DFT results

When InNHF (space group P2_1) is calculated with HSE06+D3, the formation energy is -1.04 eV atom⁻¹.
We ran r2SCAN meta-GGA on the (001) K2Li2TiO4 surface (space group P2_1/c) and found that its surface energy per unit area is 0.40 J m-2.
When (As4SeS2)(As4S3)2 (space group Cm) is calculated with r²SCAN+rVV10, the formation energy is -0.12 eV atom⁻¹.
We ran r²SCAN+U, scaled to measurement on CaAs2O6 (space group P6_3/mcm) and found that its Mn²⁺ luminescence energy from r2SCAN+U is 2.60 eV.
When BeAl27C20As (space group Cm) is calculated with SCAN, the ρ_calc is 3.08 g/cm³.
We ran DFT (PBEsol) on CaHf4CN4 (space group R-3m) and found that its bulk modulus B_0 is 228 GPa.
When SrMo2(PO4)3 (space group P-1) is calculated with r²SCAN+U, the rigidity modulus is 45 GPa and the E-modulus is 107 GPa.
When La23GdCu7AuO48 (space group P1) is calculated with r²SCAN+U, the formation energy is -3.02 eV atom⁻¹.
When CsCa2La2BiFe2TiO12 (space group P-1) is calculated with r2SCAN meta-GGA, the average volume per atom is 14.7 A^3/atom.
When La3PaO7 (space group Cmcm) is calculated with r²SCAN+rVV10, the average volume per atom is 16.3 A^3/atom.
When the (110) Sc2RuGa surface (space group Fm-3m) is calculated with r2SCAN meta-GGA, the r2SCAN molecular adsorption energy of CH4 is -0.15 eV.
We ran r²SCAN+rVV10 on ScGe2VSe6 (space group Fdd2) and found that its average volume per atom is 24.1 A^3/atom.
We ran r2SCAN meta-GGA on YPt2B (space group P6_222) and found that its rigidity modulus is 55 GPa and its E-modulus is 149 GPa.
We ran r2SCAN meta-GGA on TiAl12 (space group R-3) and found that its rigidity modulus is 43 GPa and its E-modulus is 112 GPa.
We ran r2SCAN meta-GGA on the (211) KWO3 surface (space group Pn-3) (remark: perhaps lowered by a distortion) and found that its surface energy per unit area is 0.80 J m-2.
When CeCo3B2 (space group P6/mmm) is calculated with r2SCAN meta-GGA, the maximum atomic magnetic moment μ_max is 0.73 μ_B, the magnetisation μ_0M is 0.00 T, the absolute spin polarisation at the Fermi level is 40 % and the energy of the lowest non-ferromagnetic order relative to the ferromagnetic state is -24 meV per magnetic atom.
When NaTiO(OH)3 (space group R-3) is calculated with HSE06 hybrid DFT, the average volume per atom is 11.4 A^3/atom.
When the (01-18) Y2Mg2NiCuBi4 surface (space group R3m) (ISPIN = 1) is calculated with r²SCAN+rVV10, the surface energy per unit area is 0.88 J m-2.
We ran r2SCAN meta-GGA on HfWN2 (space group P6_3/mmc) and found that its rigidity modulus is 141 GPa and its E-modulus is 365 GPa.
We ran r2SCAN meta-GGA on PtZn3 (space group Pm-3m) and found that its bulk modulus B_0 is 150 GPa.
We ran r2SCAN meta-GGA on the (20-21) D024 ThPd3 surface and found that its surface energy per unit area is 1.53 J m-2.
When Al8SbP7 (space group P3m1) is calculated with HSE06 hybrid DFT, the net magnetic moment μ is 0.00 μ_B/atom.
We ran HSE06 hybrid DFT on Th3GeSi4 (space group Amm2) and found that its ρ_calc is 8.38 g/cm³ and its energy relative to the most stable decomposition products is 20 meV/atom.
When Mg2Ti3N2 (space group P6_3/mmc) is calculated with r2SCAN meta-GGA, the formation energy is -1.07 eV atom⁻¹.